{"formula": "amorphous Si3N4 surface with 4.3 NH2 nm⁻² and 4.3 NH nm⁻²", "case": "H2O adsorbed on a full inhibitor layer of trichloro(propyl)silane (bound by Si(nPr)Cl3 + H* → SiC3H7Cl2* + HCl; 2.6 per nm²), 1.16 nm² cell", "xc": "HSE06-D3(BJ)//r2SCAN+rVV10", "remark": "r2SCAN+rVV10 missed its lab check on layers' densities and losses; one patch of a glass that a learned potential made; the slab has a lower form", "molecular adsorption energy (negative if bound) [eV]": -0.31}
{"formula": "amorphous Al2O3 surface with an OH density of 7.2 nm⁻²", "case": "Mo(CO)6 adsorbed on a full inhibitor layer of (dimethylamino)trimethylsilane (bound by SiMe3(NMe2) + H* → SiC3H9* + C2H7N; 2.7 per nm²), less one molecule per cell,, 1.11 nm² cell", "xc": "ωB97M-V//r2SCAN+rVV10", "remark": "not checked against measurements; one patch of a glass that a learned potential made; the slab has a lower form", "molecular adsorption energy (negative if bound) [eV]": -0.75}
{"formula": "native oxide of Co metal (wurtzite CoO(0001) model, 5.7 bridging OH groups per nm²)", "case": "HfCl4 adsorbed on a full inhibitor layer of acetylacetone (enol) (bound by Hacac + OH* → C5H7O2* + H2O; 2.8 per nm²), 1.40 nm² cell", "xc": "r2SCAN+rVV10", "remark": "not checked against measurements; includes a rearrangement of the surface", "molecular adsorption energy (negative if bound) [eV]": -2.24}
{"formula": "methyl-terminated amorphous SiO2 with residual OH (2.8 Si-CH3 and 1.4 OH per nm²), a model of SiOCH", "case": "MoO2Cl2 adsorbed on a full inhibitor layer of bis(dimethylamino)dimethylsilane (bound by SiMe2(NMe2)2 + H* → SiC4H12N* + C2H7N; 0.7 per nm²), 1.45 nm² cell", "xc": "r2SCAN+rVV10", "remark": "not checked against measurements; one patch of a glass that a learned potential made; the slab may have a lower form", "molecular adsorption energy (negative if bound) [eV]": -0.50}
{"formula": "bare ruthenium(0001)", "case": "(1-ethyl-1,4-cyclohexadiene)(ethylbenzene)ruthenium adsorbed on a full inhibitor layer of acetic acid (bound by AcOH → C2H3O2* + ½ H2; 7.6 per nm²), less one molecule per cell,, 1.57 nm² cell", "xc": "optB88-vdW//r2SCAN+rVV10", "remark": "not checked against measurements", "molecular adsorption energy (negative if bound) [eV]": -0.80}
{"formula": "bare tungsten(110)", "case": "bis(acetylacetonato)dioxomolybdenum adsorbed on a full inhibitor layer of aniline (bound by aniline → C6H6N* + ½ H2; 2.0 per nm²), less one molecule per cell,, 1.48 nm² cell", "xc": "optB88-vdW//r2SCAN+rVV10", "remark": "not checked against measurements", "molecular adsorption energy (negative if bound) [eV]": -5.29}
{"formula": "bare molybdenum(110)", "case": "MoO2Cl2 adsorbed on a full inhibitor layer of 1,3-dimethylimidazol-2-ylidene (bound by IMe → C5H7N2* + ½ H2; 2.6 per nm²), 1.54 nm² cell", "xc": "rev-vdW-DF2//r2SCAN+rVV10", "remark": "not checked against measurements; the inhibitors move aside, over an unknown barrier", "molecular adsorption energy (negative if bound) [eV]": -1.46}
{"formula": "bare Cu(111)", "case": "bis(ethylcyclopentadienyl)ruthenium adsorbed on a full inhibitor layer of ethanethiol (bound by EtSH → C2H5S* + ½ H2; 6.1 per nm²), less one molecule per cell,, 1.48 nm² cell", "xc": "r2SCAN+rVV10", "remark": "not checked against measurements", "molecular adsorption energy (negative if bound) [eV]": -0.79}
{"formula": "Cu2O(100) with 5.6×10¹⁴ cm⁻² bridging OH (copper native oxide model)", "case": "(ethylcyclopentadienyl)(pyrrolyl)ruthenium adsorbed, 1.43 nm² cell", "xc": "optB88-vdW//r2SCAN+rVV10", "remark": "not checked against measurements", "molecular adsorption energy (negative if bound) [eV]": -1.22}
{"formula": "bare (100) face of TiN", "case": "dicarbonyl(methylcyclopentadienyl)(nitrosyl)molybdenum adsorbed on a full inhibitor layer of acetic acid (bound by AcOH → C2H3O2* + ½ H2; 5.6 per nm²), 1.78 nm² cell", "xc": "optB88-vdW//r2SCAN+rVV10", "remark": "not checked against measurements", "molecular adsorption energy (negative if bound) [eV]": -0.61}
{"formula": "amorphous HfO2 surface with an OH density of 6.7 nm⁻²", "case": "dichlorobis(cyclopentadienyl)hafnium adsorbed on a full inhibitor layer of (dimethylamino)trimethylsilane (bound by SiMe3(NMe2) + H* → SiC3H9* + C2H7N; 2.5 per nm²), 1.19 nm² cell", "xc": "HSE06-D3(BJ)//r2SCAN+rVV10", "remark": "not checked against measurements; one patch of a glass that a learned potential made", "molecular adsorption energy (negative if bound) [eV]": -0.95}
{"formula": "m-ZrO2(-111) hydroxylated with 4.5 bridging OH nm⁻²", "case": "tetrakis(dimethylamido)hafnium adsorbed on a full inhibitor layer of trimethoxy(propyl)silane (bound by Si(nPr)(OMe)3 + H* → SiC5H13O2* + CH4O; 2.3 per nm²), 1.33 nm² cell", "xc": "r2SCAN+rVV10", "remark": "not checked against measurements; includes a rearrangement of the surface", "molecular adsorption energy (negative if bound) [eV]": -0.67}